DFT results

* low-cristobalite SiO<sub>2</sub>(101) (single-silanol coverage: 4.9 nm⁻²), band of the C-C stretch of CH bonded to two C (mixed with the bend of CH bonded to two C; the highest in wavenumber of 4 such; 2 modes per cell) at the reacting site after the step O-H* + SiPh(OMe)3 → O-SiPh(OMe)2* + MeOH, simulation cell of 1.6 nm²: DFT (PBEsol) (remark: such values missed their lab check in r2SCAN+rVV10; the product may have lower forms) intensity-weighted band center in the harmonic approximation 1597 cm-1
* otherwise H-passivated Si(001)-(2×1) surface, band of the rock of SbH2 bonded to Ge (one mode per cell) at the reacting site after the step SbH3(g) → SbH2* + H* (at the two atoms of one dimer (bare Ge and bare Ge)), simulation cell of 2.4 nm²: r2SCAN+rVV10 (remark: the product may have lower forms) ν̃_harm 517 cm-1, harmonic wavenumber after deuteration (H → D) 370 cm-1